Calculated properties

PBEsol ΔSCF on r2SCAN geometries gives a Be atom occupying a Ga lattice site (Be_Ga) in beta-gallium oxide (charge -1, on the Ga site with 4 O at 1.84 to 1.87 Å, atom: Ga with 4 O at 1.83 to 1.87 Å, 2.9 Å from the defect) (remark: such values missed their lab check, which had only other elements) a core-level Ga 2p binding-energy shift (relative to the same site in the perfect crystal) of -0.40 eV and a core-level Ga 2p binding-energy shift (relative to the mean over Ga's sites in the perfect crystal) of -0.33 eV.
LAK ΔSCF on r2SCAN geometries predicts that the metal atom (of those within 4 Å) whose 1s level changes most at an O vacancy (charge +2) in In-Ga-O in the amorphous phase (In:Ga at. ratio 1:5) (remark: not checked against measurements; a learned potential made the glass; without the cell's charged background, about 0.2 eV higher per unit of positive charge; some sites include a lasting rearrangement of the glass) has a core-level Ga 2p binding-energy shift (relative to its element's mean in the defect-free film, mean over 6 sites where that is Ga) of 0.58 eV, a core-level Ga 2p binding-energy shift (relative to its element's mean in the defect-free film, lowest of 6 sites where that is Ga) of 0.04 eV and a core-level Ga 2p binding-energy shift (relative to its element's mean in the defect-free film, highest of 6 sites where that is Ga) of 0.85 eV.
LAK ΔSCF on r2SCAN geometries gives a metal with a share of the trapped electrons at an O vacancy (charge 0) in In-Ga-O in the amorphous phase (In:Ga at. ratio 1:1) (remark: not checked against measurements; a learned potential made the glass; some sites may ionize in a larger cell; some sites aren't minima in HSE06; some sites include a lasting rearrangement of the glass) a core-level Ga 2p binding-energy shift (relative to its element's mean in the defect-free film, mean over 14 sites where that is Ga) of -0.48 eV, a core-level Ga 2p binding-energy shift (relative to its element's mean in the defect-free film, lowest of 14 sites where that is Ga) of -1.10 eV, a core-level Ga 2p binding-energy shift (relative to its element's mean in the defect-free film, highest of 14 sites where that is Ga) of -0.15 eV, a scatter (1σ) of the core-level Ga 2p binding-energy shift (over 14 sites where that is Ga) of 0.27 eV, a core-level Ga 2p binding-energy shift (relative to its element's mean in the defect-free film, mean over the 11 sites where it's bonded to 3 O) of -0.45 eV and a core-level Ga 2p binding-energy shift (relative to its element's mean in the defect-free film, mean over the 3 sites where it's bonded to 4 O) of -0.57 eV.
r2SCAN ΔSCF predicts that a Ga atom (with a share of the trapped electrons; neighbours O at 1.86, 1.90 and 1.98 Å; nearest metal In at 2.62 Å; 3.84 Å from the defect) at interstitial H (charge -1; as a hydroxyl; nearest metals Zn at 2.4 Å, Zn at 2.5 Å, In at 2.6 Å, In at 2.6 Å and In at 2.7 Å) in amorphous mixed oxide of indium, gallium and zinc in the atomic proportions 2:1:3 (remark: not checked against measurements; a learned potential made the glass; metals trap two of the electrons, and in HSE06 such forms are almost never as stable as charge +1; includes a lasting rearrangement of the glass; without the cell's charged background, about 0.2 eV higher per unit of positive charge) has a core-level Ga 2p binding-energy shift (relative to its element's mean in the defect-free film) of -0.24 eV.